DFT results

With r²SCAN, we obtain for CaCd3 (space group Pm-3m) (remark: doubtful) a density of states within about 0.4 eV of the Fermi level of 0.497 states/eV per atom.
With GGA-PBEsol, we obtain for a neutral v_Ni center (site 2 of 2) in CoNi3Si8 (space group Pmmm) (calculated in a cell of 24 atoms) a density of states within about 0.4 eV of the Fermi level of 0.262 states/eV per atom.